With LDA, we obtain for the (010) surface of Ti3C2N (Immm) (10.6 Å film) a density of states within about 0.2 eV of the Fermi level of 0.215 states/eV per atom.